r²SCAN predicts that monoclinic Fe1 Ni1 Sb4 (space group P2/m) has a density of 8.00 g/cm³, an energy above competing phases of 41 meV/atom, a cohesive energy of 3.31 eV/atom and a states at Fermi level of 0.24 per eV per atom. In the lab, Fe0.5Ni0.5Sb2 (alloy, loellingite, Pnnm) shows a density of 8.12 g/cm³. r²SCAN predicts that hexagonal Ag1 Ge1 Lu1 (space group P-62m) has a shear modulus of 60 GPa and a Young's modulus of 149 GPa. r2SCAN0 predicts that triclinic NaSrAs3O9·3H2O (space group P-1) has a formation energy of -1.5 eV per atom. r2SCANh predicts that rhombohedral Mg4 Se5 Zn1 (space group R3m) has a magnetic moment of 0.0 μB per atom. GGA-PBEsol gives the (110) surface of cubic BAs (space group F-43m) an ionization energy of 5.1 eV. r²SCAN predicts that triclinic Co3 Fe3 Ga6 Zr1 (space group P-1) has a density of 8.01 g/cm³, an energy above competing phases of 36 meV/atom, a cohesive energy of 4.20 eV/atom and a states at Fermi level of 0.54 per eV per atom. PBEsol+DMFT at 600 K predicts that hexagonal Mg1 N3 Ta2 (space group P63/mcm) has a magnetic ions' share of the states at the poorer edge of the gap by DMFT, taken as 0 if there is no gap or a wide band sets it of 0.00 %. r2SCAN0 predicts that Sr5Sb2O2 (space group Ima2) has a magnetic moment of 0.0 μB per atom.